First-principles data

Calculations on the gas-phase reaction IrCp(C2H4)(CO) → IrCp(CO) + C2H4 with r2SCAN-D4//PBE0-D3(BJ) (remark: not checked against measurements; a ground state's spin is unsure) yield a bond dissociation enthalpy at 298 K of 248.8 kJ mol⁻¹. With ωB97X-D3(BJ), we obtain for gaseous GaMe(SMe)⁻ (singlet, anion of: (methanethiolato)(methyl)gallium) a charge on the Ga atom from Hirshfeld population analysis (HPA) of -0.16 e, a Hirshfeld charge on the CH₃ ligand of -0.37 e and a Hirshfeld charge on the methanethiolato ligand of -0.47 e. Calculations on O_{i} diffusion in α-Ti (P63/mmc) (path: the lowest for long-range travel) with DFT (PBEsol) (remark: this method missed its lab check) yield a pressure derivative of the migration barrier, dE_m/dP of 4.4 Å³, a ∂Em/∂ε_biax in the (001) plane, tensile strain positive of -46 meV/%, a min. dE_m/dε over orientations (uniaxial stress ∥ [100], tensile ε > 0) of -33 meV/% and a maximum strain derivative of the migration barrier over orientations, uniaxial stress along [100] (tensile strain positive) of -3 meV/%. With harmonic transition-state theory on r2SCAN+rVV10//rev-vdW-DF2, we obtain for Ti(HBr)(NH)Br3* → Ti(NH)Br3* + HBr* on N/Ti-terminated TiN(100) (remark: the same calculation in rev-vdW-DF2 missed its lab check on barriers; freeing the products takes more than this barrier; a reactant or product has no intact minimum) a log₁₀ of the forward rate constant kf (s⁻¹) at 200 °C of 10.8, a log₁₀ of the forward rate constant kf (s⁻¹) at 300 °C of 11.0 and a log₁₀ of the forward rate constant kf (s⁻¹) at 400 °C of 11.1. With r2SCAN-D4//PBE0-D3(BJ), we obtain for the gas-phase reaction [GaMe2(OMe)]2 → 2 GaMe2(OMe) (remark: not checked against measurements) a ΔH_298K of dissociation of 185.0 kJ mol⁻¹. With ωB97M-V/SMD//B3LYP-D4 with no outer waters, we obtain for aqueous C10H12N2O8⁴⁻ (singlet; ligand, in any protonation state: ethylenediaminetetraacetate) an IAO charge on the most negative donor atom of -0.80 e. With HSE06 ΔSCF on r2SCAN geometries, we obtain for an O atom (neighbours Ga at 1.90 Å (which has 4 O), Ga at 1.95 Å (5 O), Ga at 2.01 Å (5 O), Zn at 2.03 Å (5 O)) in amorphous Ga-Zn-O with Ga:Zn = 5:1 (melt-quench model no. 1, without defects) (remark: not checked against measurements; a learned potential made the glass) an O 1s core-level shift (CLS) from the mean O binding energy in the pristine film of 0.36 eV. Calculations on a Si vacancy near the interface of SiO2 on Si(110) (1.0 Å into the Si from interface 1, at a site bonded to 1 O + 3 Si) with HSE06 hybrid DFT (remark: one site in one model) yield an integrated spin density in charge state 0 of 0.00 Bohr magnetons and a shortest O-Si distance across the vacancy in charge state 0 of 1.68 angstrom. With ωB97M-V//ωB97X-D3(BJ), we obtain for gaseous NiI(NH2) (name: amidoiodonickel) an E(anion, optimized) − E(anion, neutral geometry) of -0.02 eV. Calculations on the reaction SiF2* → SiF* + F* on Ni/Si-terminated NiSi(111) with rev-vdW-DF2 (remark: not checked against measurements) yield a reaction energy E_rxn, non-interacting separate adsorbates of -0.63 eV. Calculations on an O atom (bonded to 3 In and 1 Ga; 3.34 Å from the defect) at an O vacancy holding one H (charge +1; as H on metal; the missing O was bonded to 3 In and 1 Zn; nearest metals In at 2.1 Å, In at 2.3 Å, Zn at 2.4 Å, In at 2.7 Å and Zn at 3.1 Å) in amorphous 4:2:3 indium-gallium-zinc oxide with r2SCAN meta-GGA (remark: such values missed their lab check; a learned potential made the glass) yield a NQCC C_Q for ¹⁷O of 3.30 MHz and an electric field gradient asymmetry parameter of 0.57. With r2SCAN+rVV10, we obtain for Hf0.5Zr0.5O2 in the tetragonal P42/nmc structure with Cr replacing 18.8% of the cations, charge-balanced by vacancies on 4.69% of the O sites (unstressed, disorder represented by a single Hf13Zr13Cr6O61 quasirandom cell) (remark: not checked against measurements; the tetragonal cell is distorted, and is tetragonal only on average) an average ion-clamped dielectric constant ε∞ of 4.97. Calculations on CCCCC on Ru(0001) with rev-vdW-DF2 (remark: this method missed its lab check) yield an E_f (vs. CH4(g), H2(g)) of 7.42 eV. With RPBE//rev-vdW-DF2, we obtain for the reaction CH3N(CH)CH* → CH3NCH* + CH* on Ni(111) (remark: not checked against measurements) a reaction energy E_rxn, non-interacting separate adsorbates of -0.49 eV. With scalar-relativistic r2SCAN, we obtain for an isolated pair of neutral Be atoms (lowest electronic state found, spin-unrestricted) a ⟨S²⟩(R = 1.2 Å) of 2.03, a ⟨S²⟩(R = 1.3 Å) of 2.01, a ⟨S²⟩(R = 1.4 Å) of 2.00, a ⟨S²⟩(R = 1.5 Å) of 2.04, a ⟨S²⟩(R = 1.6 Å) of 2.05 and a ⟨S²⟩(R = 1.8 Å) of 2.05. With RPBE on rescaled rev-vdW-DF2 geometries, we obtain for Cl substituting for one Zr atom at a depth of 1.1 Å in Si-terminated ZrSi2(021) (axes c < a < b, Cl relaxes off the site) (remark: the same calculation in rev-vdW-DF2 missed its lab check on pure metals; metastable, as the impurity lies over 1 eV lower away from the site) a ΔE for host + HCl(g) → host with Cl replacing one Zr + ½ H2(g) + Zr(s) of 6.09 eV and a ΔE_seg (this site minus the equivalent site at 4.6 Å depth) of 0.33 eV. With CCSD(T)//ωB97X-D3(BJ), we obtain for dissociative ionization of gaseous IrCl(CO)3 by electron impact to give IrCl(CO)2 + CO⁺ + 2 e⁻ (remark: not checked against measurements) a thermodynamic energy threshold E_thr at 0 K of 15.40 eV. With HSE06 on r2SCAN geometries, we obtain for an O atom (bonded to 2 In, 1 Ga and 1 Zn; 3.07 Å from the defect) at interstitial H (charge -1; as a hydroxyl; nearest metals Zn at 2.6 Å, Zn at 2.7 Å, In at 2.7 Å, In at 2.9 Å and Zn at 3.4 Å) in amorphous form of InGaZnO4 (remark: such values missed their lab check; a learned potential made the glass; it may ionize in a larger cell; metals trap two of the electrons, and in HSE06 such forms are almost never as stable as charge +1) a NQCC C_Q for ¹⁷O of 2.33 MHz. With r2SCAN+rVV10, we obtain for monoclinic (P21/c) ZrO2 with Lu on 12.5% of the cation sites and Ta on 12.5% of the cation sites (stress-free, one quasi-random Zr24Lu4Ta4O64 cell) (remark: not checked against measurements) a Hill-averaged bulk modulus of 160 GPa and a modulus of rigidity (Hill average) of 92 GPa. Calculations on WC-type NbN (at the r2SCAN equilibrium geometry) with r2SCAN meta-GGA yield a ρ₀λ product along a (constant mean free path approximation) of 78.2 ×10⁻¹⁶ Ω m², a ρ₀λ product along c (constant mean free path approximation) of 118 ×10⁻¹⁶ Ω m² and a product of bulk resistivity and electron mean free path ρ0λ (constant λ, conductivity averaged over directions) of 88.1 ×10⁻¹⁶ Ω m². Calculations on the vapor-phase oxidative addition (OA) step IrCl(CO)3 + H2O → IrH(OH)Cl(CO)3 with transition-state theory with Eckart tunneling on r2SCAN-D4//ωB97X-D3(BJ) (remark: the same calculation in ωB97M-V missed its lab check on rates; may be far slower at low pressure) yield a log10 rate constant (cm3 molecule-1 s-1, 100 °C, high-P limit) of -35.3, a log10 rate constant (cm3 molecule-1 s-1, 200 °C, high-P limit) of -30.8, a log10 rate constant (cm3 molecule-1 s-1, 300 °C, high-P limit) of -27.7 and a log10 rate constant (cm3 molecule-1 s-1, 400 °C, high-P limit) of -25.5. With RPBE//rev-vdW-DF2, we obtain for TiCl4 (P21/c) (remark: not checked against measurements; has imaginary modes) a ΔGf(200 °C) from Ti(s) and Cl2(g, 1 bar), harmonic approximation of -1.301 eV atom⁻¹, a ΔGf(300 °C) from Ti(s) and Cl2(g, 1 bar), harmonic approximation of -1.246 eV atom⁻¹ and a ΔGf(400 °C) from Ti(s) and Cl2(g, 1 bar), harmonic approximation of -1.193 eV atom⁻¹. Calculations on N_O in amorphous In-Ga-Zn-O (In:Ga:Zn = 2:1:2) (charge 0, with N bonded to Zn at 1.90 Å, Ga at 1.90 Å, Zn at 1.91 Å) with r2SCAN meta-GGA (remark: a learned potential made the glass) yield a Bader charge of that N of -1.18 e. With r2SCAN meta-GGA, we obtain for substitutional calcium on the tin site in tetragonal rutile SnO2 (charge state -2) a 6-atom average of the O net atomic charge (Bader) at 2.2 Å from the defect center of -1.30 e, a 2-atom average of the Sn net atomic charge (Bader) at 3.2 Å from the defect center of 2.58 e, a 4-atom average of the O net atomic charge (Bader) at 3.6 Å from the defect center of -1.30 e and a 3-atom average of the Sn net atomic charge (Bader) at 3.7 Å from the defect center of 2.57 e.